[PET-OMAD-S (machine-learned potential)] Pb8Se5S3, 2D slab (remark: doubtful: the cell and its end members may not have kept one structure): E_mix (reference: PbSe and PbS sheets of the same type) = 1.673 meV/atom
[DFT-PBEsol] Pb4Se3S, sheet (remark: doubtful: the cell and its end members may not have kept one structure): E_mix (reference: PbSe and PbS sheets of the same type) = 7.213 meV/atom